Calculated properties

At the r2SCAN level, SnSi3C4 in P-43m, cubic shows a volume of 11.6 Å³ per atom.

According to PBE, In4AlGa3O12 in R3, rhombohedral has a volume of 11.2 Å³ per atom.

At the LDA level, Ga3Al3AsSb5 in Cm, monoclinic shows a volume of 27.1 Å³ per atom.

According to PBE, Al5GaAs6 in P31m, trigonal (remark: doubtful) has a volume of 23.5 Å³ per atom.

At the PBE level, Au3In2Bi in C2/m, monoclinic shows a volume of 23.6 Å³ per atom.

At the PBEsol level, Ti3Nb3Bi2 in R32, rhombohedral shows a volume of 18.3 Å³ per atom.

According to PBEsol, Mg4ZnO5 in Immm has a volume of 9.4 Å³ per atom.

According to r2SCAN, LaThRu6B4 in P6/mmm, hexagonal has a volume of 13.5 Å³ per atom.